{"compound": "tantalum platinum nitride Ta3PtN", "space_group": "P21/m", "method": "r²SCAN", "CIELAB lightness": 76, "a* value": 2, "b* (CIELAB color)": -1, "C*ab": 3}